Simulation summary

1. a-HfO2 (6.7 OH/nm²), reaction O-H* + GaCl3 → O-GaCl2* + HCl at a full inhibitor layer of (dimethylamino)trimethylsilane (bound by SiMe3(NMe2) + H* → SiC3H9* + C2H7N; 2.5 per nm²), less one molecule per cell,, 1.19 nm² cell: HSE06-D3(BJ)//r²SCAN+rVV10 (remark: not checked against measurements; one patch of a glass that a learned potential made) reaction energy (from the separated reactants to the adsorbed products) -1.82 eV, reaction energy (from the separated reactants to the separated products) -1.46 eV